DFT results

At the hybrid DFT (HSE06) level, the (10-10) surface of SrCa2O3 (P-3m1) (9.0 Å film) shows a surface energy per unit area of 1.94 J m⁻². According to DFT (r2SCAN), a neutral interstitial H atom in cubic Hf₃N₄ (I4̄3d) (periodic cell with 28 atoms) has a greatest distance moved by any host atom of 0.156 Å. According to r2SCAN+rVV10, the (100) surface of LuScO3 (Pnma) (8.4 Å film) has an ionization potential (IP) of 6.08 eV. According to DFT-LDA, MoRu7Co2 (Cm) has an average DOS within approximately ±0.4 eV of the Fermi level of 1.051 states/eV per atom. At the PBEsol+SOC level, a neutral Mo vacancy in Mn1 Mo1 V1 W1 (F4̄3m) (periodic cell with 32 atoms) (remark: doubtful) shows a cell spin magnetic moment of 0.188 Bohr magnetons, a largest local spin magnetic moment μ_spin of 0.112 Bohr magnetons and a largest magnitude of the atomic orbital moment μ_L of 0.002 Bohr magnetons. As measured, SrGa2S4 (orthorhombic, Fddd) has a band gap of 4.4 eV. According to hybrid DFT (HSE06), SrGa2S4 (Cccm) has a calculated largest eigenvalue gap in the neighborhood of the Fermi level of 3.865 eV and a calculated HOMO-LUMO gap of 3.865 eV. According to DFT (PBEsol), ordered Cd₀.₂₅Hg₀.₇₅S₀.₅Te₀.₂₅Se₀.₂₅ (Imm2) has a formation energy per atom of -0.27 eV/atom. At the DD-PBE0 level, Au substituting for W in WAlO4 (C2/m) (1 in 6) shows a calculated HOMO-LUMO gap of 1.937 eV, a cell spin magnetic moment of 1 Bohr magnetons and a largest local spin magnetic moment μ_spin of 0.502 Bohr magnetons. At the HLE17 level, a nanosheet of Bi2 Ge1 S4 (R3̄m) (layer count 1) shows an ionization potential (IP) of 7.70 eV. At the PET-OMAD-S (machine-learned potential) level, Al2 C1 Sc4 Si1 Zr2 (I4/mmm) shows a formation energy per atom of -0.38 eV/atom. At the DFT (r2SCAN) level, HfGaAl2 (I4/mmm) shows an a-axis length of 3.886 Å and a c lattice constant of 9.005 Å. At the DFT (PBEsol) level, the (112̄0) surface of ordered Rb₀.₅K₀.₅CdAs (P3̄m1) (thickness t = 6.8 Å) shows a surface energy per unit area of 0.49 J m⁻².